Task: estimate the BEEF-vdW on rev-vdW-DF2 geometries result for an ordered monolayer of the carboxylic acid C9H18O2 (R-COOH → RCOO* + ½ H2, R = octyl) on bare Ru(0001) substrate (5.29 molecules per nm², 1 per cell) (remark: this kind of calculation missed its lab check; such changes were mostly too negative).
Answer: coating-induced work function change -1.64 eV

Q: What does ωB97M-V//r2SCAN+rVV10 give for AlMe2Cl adsorbed on bare monoclinic ZrO2(-111) (coverage 0.75 per nm², intact) (remark: not checked against measurements; counts from the monomer, though the vapour can be largely dimers)?
A: The adsorbate binding energy Eb (more negative = stronger binding) is -2.92 eV.

Task: estimate the LAK on r2SCAN geometries result for a Zn atom (bonded to 4 O; 3.36 Å from the defect) at an O vacancy holding two H (charge +2; as one H on metal and a hydroxyl; the missing O was bonded to 2 In and 1 Zn; nearest metals In at 2.1 Å, Zn at 2.1 Å, In at 2.2 Å, Ga at 2.9 Å and Zn at 3.4 Å) in amorphous InGaZnO4 (cooled at 3 K/ps) (remark: such values missed their lab check; a learned potential made the glass).
Answer: QCC C_Q for Zn-67 -27.5 MHz

Task: estimate the r2SCAN+rVV10 result for (Ga, H) co-doped rutile TiO₂ (1 Ti-site Ga and 1 interstitial H in 16 f.u.) (lowest arrangement found, stress-free, space group P1, the ideal rutile cell's axes a ≤ b) (remark: not checked against measurements; the rutile cell can't hold a distortion that may lower it; the cell is polar, so this may be a frozen ferroelectric's response; undoped rutile TiO2 comes out much too soft; includes local shifts around the defects).
Answer: point-charge polarization with formal ionic charges 2.4 μC cm⁻²

Task: estimate the CCSD(T)//ωB97X-D3(BJ) result for the gas-phase dissociative electron attachment e⁻ + CH3CO → CMe + O⁻ (parent molecule: acetyl radical) (remark: not checked against measurements).
Answer: thermochemical threshold at 0 K 6.35 eV

Task: estimate the DFT-HSE06 result for a defect pair of a substitutional Al impurity at the Hf site and an O-site vacancy in HfZrO₄ (HZO) [Pc, No. 7] (polar orthorhombic phase, Hf and Zr in alternate (001) planes, charge 0, spin 1/2, on the O site with 2 Hf and 2 Zr at a mean 2.19 Å, about C1 symmetry, nucleus: Hf with 6 O at 2.03 to 2.21 Å, with the most spin).
Answer: ∫(ρ↑ − ρ↓) dV over the atom's Voronoi cell 0.263 electrons, net s-electron spin within the atom's projector augmented-wave sphere 0.004 electrons, p-orbital spin population in the atom's PAW sphere 0.006 electrons and d-projected spin magnetization within the atom's PAW sphere 0.132 electrons

Q: What does ωB97M-V//ωB97X-D3(BJ) give for gaseous Mo(NH2)4⁻ (anion of: tetraamidomolybdenum) (remark: a ground state's spin is unsure)?
A: The spin multiplicity of the ground state is 2.

Q: What does DFT-r2SCAN give for an O atom (bonded to 2 In and 2 Zn; 3.89 Å from the defect) at interstitial H (charge +1; as a hydroxyl; nearest metals Zn at 2.3 Å, Zn at 2.4 Å, Zn at 2.5 Å, Zn at 2.6 Å and Zn at 2.7 Å) in amorphous indium zinc oxide with an atomic In:Zn ratio of 1:3 (remark: such values missed their lab check; a learned potential made the glass)?
A: The ¹⁷O quadrupolar coupling constant C_Q is 2.47 MHz and the quadrupolar asymmetry is 0.67.

Q: What does LAK on r2SCAN geometries give for an O atom (bonded to 1 In, 1 Ga and 1 Zn at 1.83 to 2.22 Å) in amorphous 3:2:1 indium-gallium-zinc oxide (defect-free, quenched sample 1) (remark: such values missed their lab check; a learned potential made the glass)?
A: The ¹⁷O quadrupolar coupling constant C_Q is 5.31 MHz.

Task: estimate the ωB97X-D3(BJ) result for gaseous HfFCl3 (name: trichlorofluorohafnium).
Answer: r(Hf-F) 1.886 Å, Hf–Cl distance (center to ligand) 2.322 Å, Cl–Hf–Cl valence angle 110 deg and Cl-Hf-F bond angle 109 deg

Task: estimate the RPBE result for an adsorbed molybdenum cluster of 6 atoms on clean TiC(100) (lowest form found, unreacted with the surface) (remark: the same calculation in r2SCAN+rVV10 missed its lab check; rests on an intact structure that is metastable against reacting with the surface).
Answer: energy cost of dividing into two surface-bound clusters with 3 and 3 atoms 2.67 eV

Q: What does DFT-r2SCAN give for a perfect crystal of C11b WSi2 (pulled normal to (101) at 0 K with the lateral lattice held and no shear, in its smallest cell, which allows no slip, tension positive) (remark: not fully relaxed)?
A: The normal stress under 30% tensile strain is 30.9 GPa.

Q: What does optB88-vdW//rev-vdW-DF2 give for the cyclo-C(CF₃)CHC(CF₃)OSiO adsorption structure on Rh(111) (remark: the same calculation in rev-vdW-DF2 missed its lab check)?
A: The formation energy referenced to gas-phase HF, CH₄, H₂O, SiH₄ and H₂ is 6.17 eV.

Task: estimate the PBEsol on HSE06 geometries result for a substitutional Mg impurity at the Al site in wurtzite aluminum nitride [P6₃mc, No. 186] (charge 0, spin 1/2, about C3v symmetry, nucleus: N with 3 Al at 1.91 Å and 1 Mg at 2.25 Å, with the most spin).
Answer: a_iso(¹⁴N) 8.78 MHz, b(¹⁴N) in A∥ = a + 2b 18.8 MHz, e²Qq/h (¹⁴N) 2.94 MHz and ∫(ρ↑ − ρ↓) dV over the atom's Voronoi cell 0.403 electrons

Q: What does HISS give for an O vacancy near the interface of monoclinic HfO2(001) on amorphous SiO2 (1.7 Å into the monoclinic HfO2 from interface 2, at a site bonded to 3 Hf, Fermi level at the VBM of monoclinic HfO2, against O2 molecules) (remark: one site in one model; not checked against measurements)?
A: The formation energy (q = +1) is 2.28 eV, the formation energy (q = 0) is 7.06 eV, the formation energy (q = -1) is 13.41 eV and the formation energy (q = -2) is 19.70 eV.

Task: estimate the transition-state theory on optB88-vdW//r2SCAN+rVV10 result for the reaction Si-H* + Ru(C6H6)(chd) → Si-Ru(chd)(C6H6·H)* (Ru(C6H6)(chd) = (benzene)(1,3-cyclohexadiene)ruthenium) on 2×1-reconstructed Si(100) with both atoms of each dimer terminated by one H apiece (1.18 nm² cell, gas at 10 Pa) (remark: r2SCAN+rVV10 missed its lab check on sticking probabilities; a higher saddle may lie on the way; a lower path may exist; an unconfirmed saddle; the product can fall back, so it assumes a further step that takes 1 s).
Answer: log10 of net reaction events per site per second at 150 °C, disregarding competing reactions -8.8, log10 of net reaction events per site per second at 250 °C, disregarding competing reactions -10.0, log10 of net reaction events per site per second at 350 °C, disregarding competing reactions -10.8 and log10 of net reaction events per site per second at 450 °C, disregarding competing reactions -11.4

Q: What does DFT (LDA) give for the 8-formula-unit cell of α-PbO₂-phase TiO₂ containing 2 Sc and 2 Ta in place of Ti atoms (lowest arrangement found, stress-free) (remark: the same calculation in r2SCAN+rVV10 missed its lab check; these methods wrongly put other TiO2 phases below rutile; the α-PbO2-type cell's phonons weren't tested)?
A: The energy relative to rutile is -69.3 meV per formula unit.

Q: What does r2SCAN on HSE06 geometries give for a substitutional Mn impurity at the Zn site in zincite (zinc(II) oxide) (charge +2, spin 3/2, about Cs symmetry, nucleus: Zn with 4 O at 1.93 to 2.04 Å, 3.33 Å from the atom with the most spin, mean of 2 alike)?
A: The CQ(⁶⁷Zn) is 17.3 MHz and the ∫(ρ↑ − ρ↓) dV over the atom's Voronoi cell is 0.010 electrons.

Q: What does r2SCAN+rVV10//rev-vdW-DF2 give for the reaction TiCpCl2* → TiCpCl* + Cl* on Al-terminated γ-TiAl(110) (remark: the same calculation in rev-vdW-DF2 missed its lab check; the energy of spin polarization is rev-vdW-DF2's; the slab's lower magnetic state isn't used)?
A: The forward activation barrier from the adsorbed reactant is 0.34 eV.

Q: What does transition-state theory on ωB97M-V//r2SCAN+rVV10 give for the ligand transfer F* + BCl3 → Cl* + BFCl2, which hands Cl to a top Zr atom (originally bonded to 6 F) on beta-ZrF₄ (1̄11) (1.80 nm² cell) (remark: r2SCAN+rVV10 missed its lab check on barriers)?
A: The log10 of the rate per empty site in s⁻¹ for gas-phase reactant at 1 Torr crossing the barrier at 150 °C is 1.3, the log10 of the rate per empty site in s⁻¹ for gas-phase reactant at 1 Torr crossing the barrier at 250 °C is 1.3, the log10 of the rate per empty site in s⁻¹ for gas-phase reactant at 1 Torr crossing the barrier at 350 °C is 1.3, the log10 k (k in s⁻¹) at 150 °C, starting from the adsorbed state is 6.3, the log10 k (k in s⁻¹) at 250 °C, starting from the adsorbed state is 7.4 and the log10 k (k in s⁻¹) at 350 °C, starting from the adsorbed state is 8.1.

Q: What does HSE06 on r2SCAN geometries give for an O atom (bonded to 2 In, 1 Ga and 1 Zn at 2.00 to 2.30 Å) in amorphous 4:1:1 indium-gallium-zinc oxide (defect-free, quenched sample 3) (remark: such values missed their lab check; a learned potential made the glass)?
A: The ¹⁷O quadrupolar coupling constant C_Q is 1.79 MHz.

Task: estimate the r2SCAN on r2SCAN+rVV10 geometries result for one Cl2 molecule in amorphous SiO₂ network (at one cell's bottleneck, in a ring of 7 Si and 7 O atoms, centred 2.2 Å from the nearest atom of the undisturbed glass, closest contact Cl to O 2.79 Å) (remark: not checked against measurements; a learned potential made the glass).
Answer: percolation barrier for permeation through the glass, measured from the free gas 1.98 eV and overall diffusion barrier along the optimal minimum-energy path (MEP) through the glass, referenced to the lowest-energy site 1.88 eV

Task: estimate the transition-state theory on HSE06-D3(BJ)//r2SCAN+rVV10 result for the etch step (*Si)SiCl3 + HCl(g) → *SiH + SiCl4(g) (HCl breaking the last Si-Si back bond; once the site has reacted with 2 HCl) on Si0.5Ge0.5(100)-(2×1), with one Cl on each dimer atom (1.22 nm² cell) (remark: r2SCAN+rVV10 missed its lab check on barriers; a higher saddle may lie on the way; a lower path may exist; includes the strain of a crowded layer; one random arrangement of the alloy).
Answer: log10 of the rate per empty site in s⁻¹ for gas-phase reactant at 1 Torr crossing the barrier at 25 °C -26.8, log10 of the rate per empty site in s⁻¹ for gas-phase reactant at 1 Torr crossing the barrier at 250 °C -14.1, log10 of the rate per empty site in s⁻¹ for gas-phase reactant at 1 Torr crossing the barrier at 600 °C -7.1, log10 k (k in s⁻¹) at 25 °C, starting from the adsorbed state -20.6 and log10 k (k in s⁻¹) at 250 °C, starting from the adsorbed state -6.9

Task: estimate the rev-vdW-DF2 result for Ag in place of one Ni atom 1.7 Å below the Ni/Si-terminated NiSi(111) surface (axes b < a < c) (remark: metastable, as the impurity lies lower away from the site).
Answer: vertical position of Ag above the clean surface's outermost atoms -1.57 Å, Ag off-centering distance 0.14 Å, Ag–Si nearest-neighbour distance 2.43 Å, Ag–Ni nearest-neighbour distance 2.66 Å, q_Bader(Ag) -0.46 e and maximum host-atom displacement 0.37 Å